the aqueous equilibrium [Fe(C3H4N2)(H2O)5]²⁺ ⇌ [Fe(C3H4N2)(OH)(H2O)4]⁺ + H⁺, ligand, in any protonation state: imidazole by r2SCAN-D4/SMD//B3LYP-D4 with 12 explicit outer waters (remark: the same calculation in ωB97M-V/SMD missed its lab check; the method's mean absolute error on like measurements is 2.6 log units) -> pKa at 25 °C 6.2
acid dissociation [Ni(H2PO4)(H2O)5]⁺ ⇌ [Ni(HPO4)(H2O)5] + H⁺ in water, ligand, in any protonation state: phosphate by PBE0-D3(BJ)/SMD//B3LYP-D4 with 12 explicit outer waters (remark: the same calculation in ωB97M-V/SMD missed its lab check; the method's mean absolute error on like measurements is 2.2 log units) -> pKa at 25 °C 2.3